Computed values

Formula  System  Theory  Remark  Emission FWHM at 0 K for hole capture in charge state 0 [eV]
m-HfO2  F-on-O substitution neighboring H in an interstitial position, O site type: 3 × Hf at mean 2.08 Å, spin polarization 1 μB at q = +1 and 0 μB at q = 0, metastable minimum used for q = 0  HSE06 hybrid DFT  one charge is never the lowest (negative U); a lower electronic state was found; the host also self-traps holes; such values missed their lab check  0.48